DFT results

We ran HSE on Cd3Hg3Se2Te3S in Cm (remark: doubtful: it includes the strain energy of another functional's geometry) and found that its energy of mixing from Cd3Hg3Se2Te4 and Cd3Hg3Se2S4 in the Cm structure is 12.25 meV/atom.